DFT results

r2SCAN+rVV10 gives a Cl atom (bonded to 3 Ir of the surface) of the adsorbed product of the step MoCl5 → MoCl4* + Cl* on adsorbate-free Ir(111) (adsorption density 0.98 nm⁻²) (remark: the product may have lower forms) a shortest bond length Cl-Ir (to the surface) of 2.49 Å, a longest bond length Cl-Ir (to the surface) of 2.51 Å and a height above the adsorbate-free surface's top heavy atom of 1.9 Å.
r2SCAN+rVV10 on r2SCAN geometries gives an extra Ir atom in amorphous SnO2 (charge -1, Fermi level at mid-gap, mean over cells' lowest sites) (remark: not checked against measurements; a learned potential made the glass; charge or spin leaves the guest in some cells) a solution energy (against bulk Ir) of 1.93 eV and a solution energy (against a free Ir atom) of -5.65 eV.
ωB97X-D3(BJ) gives the precursor complex in the gas-phase ligand metathesis of RhCl3 with GeH4 giving RhHCl2 and GeH3Cl (multiplicity: singlet) (remark: a ground state's spin is unsure) an entropy at 298 K and 1 bar relative to the separated reactants of -149.7 J/(mol K).
ωB97M-V//ωB97X-D3(BJ) gives the gas-phase abstraction Al(CH3CH(CH3)O)(CH3)2 + CF3 → Al(CH3CH(CH3)O)(CH2)(CH3) + CHF3 a reaction enthalpy at 298 K of -30.7 kJ/mol, a Gibbs energy of reaction at 100 °C and 1 bar of -27.9 kJ/mol, a Gibbs energy of reaction at 200 °C and 1 bar of -27.5 kJ/mol, a Gibbs energy of reaction at 300 °C and 1 bar of -27.2 kJ/mol and a Gibbs energy of reaction at 400 °C and 1 bar of -27.0 kJ/mol.
r2SCAN ΔSCF predicts that the complex formed by Al-site Ga and O-site Cl (Ga_Al–Cl_O) in sapphire (alumina) (charge +1, atom: Ga with 5 O at 1.82 to 2.16 Å and 1 Cl at 2.30 Å, part of the defect) (remark: such values missed their lab check, which had only other elements) has a core-level Ga 2p binding-energy shift (relative to Ga on Al's site at charge 0) of 0.73 eV, an initial-state part of the Ga 2p shift (relative to Ga on Al's site at charge 0) of 0.86 eV and a final-state (screening) part of the Ga 2p shift (relative to Ga on Al's site at charge 0) of -0.13 eV.
DFT-PBEsol gives fcc Cu Σ11 (113)[1-10] symmetric tilt grain boundary containing Y solute (1 solute atom per 0.85 nm²) (remark: only its sign in r2SCAN was checked against measurements) a Rice-Wang change in the work of separation per solute atom (negative if embrittling) (solute at its most stable site on either fracture surface) of -1.26 eV.
harmonic transition-state theory on r2SCAN+rVV10//rev-vdW-DF2 gives the reaction HfCp2* → Hf(cyclo[CCHCHCHCH])(Cp)* + H* on Hf/N-terminated HfN(100) (remark: the same calculation in rev-vdW-DF2 missed its lab check on barriers) a log10 of the forward rate constant in s⁻¹ (200 °C) of 6.2, a log10 of the forward rate constant in s⁻¹ (300 °C) of 7.4, a log10 of the forward rate constant in s⁻¹ (400 °C) of 8.2 and a log10 of the backward rate constant in s⁻¹ (300 °C, per site at unit coverages) of -2.1.
DFT (r2SCAN) predicts that Si3Ge (P-4m2) with N on 1.56% of the Ge sites (1.9×10²⁰ cm⁻³) (ordered alloy, periodic array of neutral dopants, at the undoped r2SCAN lattice, site symmetry m, no spin-orbit coupling) (remark: not checked against measurements; another form is close in energy, and other methods may prefer it) has a magnetic moment per dopant of 1 μB, a magnetic moment on N of 0.05 μB and a magnetic moment on N's neighbors of 0.23 μB.
harmonic transition-state theory on r2SCAN+rVV10//rev-vdW-DF2 predicts that the elementary step SiH4* + Cl* ⟶ SiH3* + HCl* on Cl-precovered Mo(321) at 7.2 Cl per nm² (simulation cell of 1.11 nm² in the surface plane) (remark: the same calculation in rev-vdW-DF2 missed its lab check on clean surfaces' barriers; an adsorbed state may be short-lived; it may split as it lands; the barrier may be far too high, as the path may not begin at the reactant's lowest pose; the layer rearranges into a higher form than its reference, and a lower one may exist; the path's real top is probably higher; a lower path, on which other bonds change too, may exist; only an estimate, as no saddle converged) has a log10 of the forward rate constant in s⁻¹ (200 °C, per site at unit coverages) of -21.1, a log10 of the forward rate constant in s⁻¹ (300 °C, per site at unit coverages) of -15.2 and a log10 of the forward rate constant in s⁻¹ (400 °C, per site at unit coverages) of -11.0.
harmonic transition-state theory on r2SCAN+rVV10//rev-vdW-DF2 gives N(CH3)2* → CH3NCH2* + H* on the Si-terminated Mo5Si3(110) surface (remark: the same calculation in rev-vdW-DF2 missed its lab check on barriers) a log10 of the forward rate constant in s⁻¹ (200 °C) of -1.1, a log10 of the forward rate constant in s⁻¹ (300 °C) of 1.4, a log10 of the forward rate constant in s⁻¹ (400 °C) of 3.2 and a log10 of the backward rate constant in s⁻¹ (300 °C, per site at unit coverages) of -1.8.
r2SCAN molecular dynamics gives one impact of a neutral 50 eV Ar atom on (2×1)-reconstructed silicon (100) surface with one bromine atom bonded to each dimer atom (incident 55° off normal, on a line 1.80 Å from Br 2.1 Å above the top and 1.84 Å from Br 2.1 Å above the top, slab at 0 K, depth measured down from the highest host atom, negative above it) (remark: one trajectory, not a mean) a depth of the projectile (at 0.8 fs) of -5.67 Å, a depth of the projectile (at 5 fs) of -5.30 Å, a depth of the projectile (at 9.2 fs) of -4.93 Å, a depth of the projectile (at 13.4 fs) of -4.56 Å, a depth of the projectile (at 17.6 fs) of -4.18 Å and a depth of the projectile (at 21.8 fs) of -3.81 Å.
RPBE//rev-vdW-DF2 gives the reaction CNH* → NH* + C* on Al-terminated D023-ZrAl3(110) (remark: not checked against measurements) a reaction energy (each species adsorbed separately) of -1.01 eV.